DFT results

LaYRh2Ge4 (C2/m), Si substituting for Ge (site 2 of 3), 1 in 16 | HSE06 hybrid DFT | substitution energy E_sub 0.03 eV
PtTe2 (P-3m1), substitutional Co impurity at the Pt site (Co_{Pt}), 1-in-9 replacement | r2SCAN meta-GGA | substitution energy E_sub 0.61 eV
Mg3WN4 (Pmn21), V substituting for W, 1 in 4 | LAK (remark: doubtful: it includes the strain energy of another functional's geometry) | substitution energy E_sub 1.66 eV
RbScTl2I6 (R3), Pb substituting for Tl (site 1 of 2), 1 in 6 | DFT-LDA (remark: doubtful: it includes the strain energy of another functional's geometry) | substitution energy E_sub 1.04 eV
α′-Ag3In (Pm-3m), substitutional Y impurity at the Ag site (Y_{Ag}), 1-in-24 replacement | r2SCAN meta-GGA (remark: doubtful) | substitution energy E_sub -0.77 eV
O2Si (C2/m), substitutional As impurity at the O site (As_{O}) (site 8 of 8), 1-in-24 replacement | HSE06 hybrid DFT | substitution energy E_sub 6.28 eV
AsBi3Sc8Te4 (R-3m), substitutional Cl impurity at the Te site (Cl_{Te}) (site 1 of 2), 1-in-8 replacement | BEEF-vdW (remark: doubtful: it includes the strain energy of another functional's geometry) | substitution energy E_sub -0.34 eV
Ta2SnO6 (C2/c), Cr substituting for Ta, 1 in 8 | DFT (PBEsol) | substitution energy E_sub 4.71 eV